Calculated properties

r2SCAN+rVV10 run on YCoAl2 in Cmcm (remark: metallic, and in good metals electrons carry most of the heat) finished: electronic thermal conductivity by Wiedemann Franz at 300 K (r2SCAN) = 20.00 W/(m K), Debye mean of the sound speeds = 3.60 km/s, highest sound speed in any direction = 6.93 km/s, lowest sound speed in any direction = 2.80 km/s, acoustic impedance of a polycrystal = 28.2 MRayl, least lattice thermal conductivity at 300 K by Cahill's model = 0.91 W/(m K)